Calculated properties

Crystal, Space group, Theory, Result
LiGaTe2, P-42c, r²SCAN+D4, V/N 29.3 Å³ per atom
Cu2FeSnS4, Pmn21, r²SCAN, maximum magnetic moment on an individual atom 3.23 μB; μ_0M_s 0.00 T; energy of the lowest non-ferromagnetic order relative to the ferromagnetic state -12 meV per magnetic atom